Computed values

In experiments on As2S3 (amorphous) at ambient pressure, the refractive index is 2.4 (at 2000 nm). Calculations on anorpiment (As$_{2}$S$_{3}$) in P$\bar{1}$, no. 2 (at 1 GPa) with r²SCAN+D3(BJ) yield an E$_{onset}$ (α = 10 μm⁻¹) of 2.701 eV, a R(589 nm) of 26.83 %, a n at 589 nm of 3.149, an extinction coefficient k at 589 nm of 0.010, a n at 193 nm of 1.932 and an extinction coefficient k at 193 nm of 2.009.